Simulation summary

At the rev-vdW-DF2 level, Al(CH$_{3}$)$_{2}$ adsorbed on the Al/Ni-terminated (110) surface of NiAl precovered with 1.2 iPr-dad per nm² (1.64 nm² cell, iPr-dad: 1,4-diisopropyl-1,4-diazabutadiene) shows a minimum adsorbate–surface Al–Ni distance of 2.54 Å, a shortest bond from adsorbate Al to surface Al of 2.93 Å, an Al-C bond length of the adsorbed species of 2.00 Å and a maximum C–H bond distance in the adsorbate of 1.11 Å.